Calculated properties

La2HfO5 (C2/c) / r2SCAN / centre of the most intense infrared absorption band 251 cm-1 / IR intensity of the most intense mode 1947 km/mol / total infrared absorption intensity 8316 km/mol / highest infrared-active longitudinal optical mode frequency 630 cm-1
β-Mo₂HfO₈ / r2SCAN / centre of the most intense infrared absorption band 561 cm-1 / IR intensity of the most intense mode 2914 km/mol / total infrared absorption intensity 11402 km/mol / highest infrared-active longitudinal optical mode frequency 1023 cm-1
YAuO2 (R-3m) / r2SCAN / centre of the most intense infrared absorption band 337 cm-1 / IR intensity of the most intense mode 1299 km/mol / total infrared absorption intensity 2518 km/mol / highest infrared-active longitudinal optical mode frequency 673 cm-1
barium lanthanum gallium oxide BaLaGa₃O₇ (Cmm2) / r2SCAN / centre of the most intense infrared absorption band 516 cm-1 / IR intensity of the most intense mode 885 km/mol / total infrared absorption intensity 7317 km/mol / highest infrared-active longitudinal optical mode frequency 824 cm-1
manganese indium aluminum fluoride MnInAlF₆ (P312) / r2SCAN+U and HSE06 / centre of the most intense infrared absorption band 564 cm-1 / IR intensity of the most intense mode 873 km/mol / total infrared absorption intensity 2736 km/mol / highest infrared-active longitudinal optical mode frequency 637 cm-1
MnTa3(PO4)6 (P1) / r2SCAN+U and HSE06 / centre of the most intense infrared absorption band 943 cm-1 / IR intensity of the most intense mode 7007 km/mol / total infrared absorption intensity 48347 km/mol / highest infrared-active longitudinal optical mode frequency 1296 cm-1
titanium vanadium oxide Ti₃V₂O₉ (C2/c) / r2SCAN+U and HSE06 / centre of the most intense infrared absorption band 289 cm-1 / IR intensity of the most intense mode 3103 km/mol / total infrared absorption intensity 25123 km/mol / highest infrared-active longitudinal optical mode frequency 834 cm-1
K3Ge(OH)S3·H2O (P-1) / r2SCAN / centre of the most intense infrared absorption band 3234 cm-1 / IR intensity of the most intense mode 2690 km/mol / total infrared absorption intensity 8532 km/mol / highest infrared-active longitudinal optical mode frequency 3372 cm-1
SrTi₃B₄O₁₂ (C2) / r2SCAN+U and HSE06 / centre of the most intense infrared absorption band 1328 cm-1 / IR intensity of the most intense mode 3613 km/mol / total infrared absorption intensity 27125 km/mol / highest infrared-active longitudinal optical mode frequency 1460 cm-1
BiYO₂S (P3m1) / r2SCAN / centre of the most intense infrared absorption band 314 cm-1 / IR intensity of the most intense mode 1899 km/mol / total infrared absorption intensity 5176 km/mol / highest infrared-active longitudinal optical mode frequency 531 cm-1
C12H24Br2CaN6O7 (C2) / r2SCAN+rVV10 and r2SCAN / centre of the most intense infrared absorption band 2648 cm-1 / IR intensity of the most intense mode 3415 km/mol / total infrared absorption intensity 25668 km/mol / highest infrared-active longitudinal optical mode frequency 3683 cm-1
mawbyite (PbFe₂As₂O₁₀H₂) / r2SCAN+U and HSE06 / centre of the most intense infrared absorption band 3438 cm-1 / IR intensity of the most intense mode 4055 km/mol / total infrared absorption intensity 15485 km/mol / highest infrared-active longitudinal optical mode frequency 3477 cm-1
Sr₇SnB₆O₁₈ (R3̄) / r2SCAN / centre of the most intense infrared absorption band 1175 cm-1 / IR intensity of the most intense mode 6248 km/mol / total infrared absorption intensity 22357 km/mol / highest infrared-active longitudinal optical mode frequency 1375 cm-1
yttrium aluminum oxide YAlO₃ (Imma) / r2SCAN / centre of the most intense infrared absorption band 421 cm-1 / IR intensity of the most intense mode 744 km/mol / total infrared absorption intensity 4337 km/mol / highest infrared-active longitudinal optical mode frequency 803 cm-1
GaBa₂SbO₆ (Fm3̄m) / r2SCAN / centre of the most intense infrared absorption band 223 cm-1 / IR intensity of the most intense mode 3455 km/mol / total infrared absorption intensity 8374 km/mol / highest infrared-active longitudinal optical mode frequency 671 cm-1
Fe₃Ni₂P₆TeO₂₄ (R3) / r2SCAN+U and HSE06 / centre of the most intense infrared absorption band 782 cm-1 / IR intensity of the most intense mode 3730 km/mol / total infrared absorption intensity 36528 km/mol / highest infrared-active longitudinal optical mode frequency 1284 cm-1
Sr₂CoO₆H₆ (P2₁/c) / r2SCAN+U and HSE06 / centre of the most intense infrared absorption band 3635 cm-1 / IR intensity of the most intense mode 732 km/mol / total infrared absorption intensity 7001 km/mol / highest infrared-active longitudinal optical mode frequency 3718 cm-1
terbium copper sulfide TbCuS₂ (P2₁/c) / r2SCAN / centre of the most intense infrared absorption band 191 cm-1 / IR intensity of the most intense mode 382 km/mol / total infrared absorption intensity 1452 km/mol / highest infrared-active longitudinal optical mode frequency 329 cm-1
potassium plutonium chloride K₂PuCl₆ (P1̄) / r2SCAN+rVV10 and HSE06 / centre of the most intense infrared absorption band 277 cm-1 / IR intensity of the most intense mode 223 km/mol / total infrared absorption intensity 1015 km/mol / highest infrared-active longitudinal optical mode frequency 307 cm-1
BiCrSnO6 (P42nm) / r2SCAN+U and HSE06 / centre of the most intense infrared absorption band 461 cm-1 / IR intensity of the most intense mode 2103 km/mol / total infrared absorption intensity 6951 km/mol / highest infrared-active longitudinal optical mode frequency 712 cm-1
MnTlAs₃S₆ (P31c) / r2SCAN and PBEsol+U / centre of the most intense infrared absorption band 282 cm-1 / IR intensity of the most intense mode 1100 km/mol / total infrared absorption intensity 3040 km/mol / highest infrared-active longitudinal optical mode frequency 394 cm-1
Pb₄O₈SH₂ (P1̄) / r2SCAN+rVV10 and r2SCAN / centre of the most intense infrared absorption band 1027 cm-1 / IR intensity of the most intense mode 1271 km/mol / total infrared absorption intensity 9758 km/mol / highest infrared-active longitudinal optical mode frequency 3766 cm-1
calcium magnesium oxide CaMgO₂ (Pmmn) / r2SCAN / centre of the most intense infrared absorption band 327 cm-1 / IR intensity of the most intense mode 818 km/mol / total infrared absorption intensity 2675 km/mol / highest infrared-active longitudinal optical mode frequency 656 cm-1
calcium gallium nitride Ca₃GaN₃ (P6₃/m) / r2SCAN / centre of the most intense infrared absorption band 386 cm-1 / IR intensity of the most intense mode 2627 km/mol / total infrared absorption intensity 6280 km/mol / highest infrared-active longitudinal optical mode frequency 672 cm-1
SrMn(BO3)2 (R-3) / r2SCAN+U and HSE06 / centre of the most intense infrared absorption band 1195 cm-1 / IR intensity of the most intense mode 8006 km/mol / total infrared absorption intensity 11711 km/mol / highest infrared-active longitudinal optical mode frequency 1379 cm-1
cesium gold chloride CsAuCl₄ (C2/c) / r2SCAN+rVV10 and r2SCAN / centre of the most intense infrared absorption band 349 cm-1 / IR intensity of the most intense mode 122 km/mol / total infrared absorption intensity 328 km/mol / highest infrared-active longitudinal optical mode frequency 362 cm-1
zinc beryllium sulfide ZnBe₂S₃ (Fdd2) / r2SCAN / centre of the most intense infrared absorption band 518 cm-1 / IR intensity of the most intense mode 451 km/mol / total infrared absorption intensity 3010 km/mol / highest infrared-active longitudinal optical mode frequency 622 cm-1
Ag₂ZnS₄C₄N₄ (C2/c) / r2SCAN / centre of the most intense infrared absorption band 2188 cm-1 / IR intensity of the most intense mode 1856 km/mol / total infrared absorption intensity 5777 km/mol / highest infrared-active longitudinal optical mode frequency 2216 cm-1
NZP-type CsZr₂P₃O₁₂ / r2SCAN / centre of the most intense infrared absorption band 991 cm-1 / IR intensity of the most intense mode 9602 km/mol / total infrared absorption intensity 21723 km/mol / highest infrared-active longitudinal optical mode frequency 1205 cm-1
Ca10V3O12(PO4)3F2 (P-6) / r2SCAN / centre of the most intense infrared absorption band 826 cm-1 / IR intensity of the most intense mode 5128 km/mol / total infrared absorption intensity 26672 km/mol / highest infrared-active longitudinal optical mode frequency 1093 cm-1
K₃SbS₄ (I4̄3m) / r2SCAN+rVV10 and r2SCAN / centre of the most intense infrared absorption band 207 cm-1 / IR intensity of the most intense mode 752 km/mol / total infrared absorption intensity 1525 km/mol / highest infrared-active longitudinal optical mode frequency 378 cm-1
MnCN2 (R-3m) / r2SCAN and HSE06 / centre of the most intense infrared absorption band 2057 cm-1 / IR intensity of the most intense mode 4288 km/mol / total infrared absorption intensity 5398 km/mol / highest infrared-active longitudinal optical mode frequency 2230 cm-1